| Compound | Space group | Functional | Absorption cross section per particle volume (C_abs/V) for a small sphere immersed in water, 400 to 700 nm [μm²/μm³] | Absorption cross section per particle volume (C_abs/V) for a small sphere immersed in water, 700 to 1350 nm [μm²/μm³] |
|---|---|---|---|---|
| MgAg2Zn | Imm2 | r2SCAN meta-GGA | 13 | 2.3 |
| rhombohedral Ru₂Pt₃ | R-3m | r2SCAN meta-GGA | 7.5 | 1.6 |
| tetragonal Ba₃YMg₄ | P4/mmm | r2SCAN meta-GGA | 27 | 9.6 |
| MgZrAu2 | Fm-3m | r2SCAN meta-GGA | 22 | 7.0 |
| PdPt5Zn6 | P2/m | r2SCAN meta-GGA | 21 | 5.7 |
| cubic URh₃B | Pm-3m | r2SCAN meta-GGA | 9.4 | 2.8 |
| cubic Sc₃AuC | Pm-3m | r2SCAN meta-GGA | 15 | 8.5 |
| orthorhombic Y₂Co₂Ga | Immm | r2SCAN meta-GGA | 17 | 4.9 |